- ordered LiTa0.5Nb0.5O3 (R3): Boltzmann equation in r2SCAN ratio of coherence conductivity κc to total lattice thermal conductivity κL at 300 K (BTE with the r2SCAN functional) 9.00 %, r2SCAN Boltzmann-transport lattice thermal conductivity anisotropy (highest/lowest direction) at 300 K 1.33, κ_lat along the lowest-conductivity axis (T = 300 K, BTE, r²SCAN) 4.42 W/mK, average frequency-normalised phonon linewidth at 300 K (Boltzmann transport, r2SCAN) 2.80 %, r²SCAN-calculated mean κph at 300 K 4.91 W/mK
- CaLi2S4Si4 (P-3m1): HSEsol computed bandgap energy 1.47 eV
- ordered In0.5Al0.5F2 (Pmc2_1), (100) surface: r²SCAN ionization potential (IP) 5.23 eV
- CuGaO4Pb2 (P2_1/c): r2SCAN+U total magnetic moment per atom 0.00 μB/atom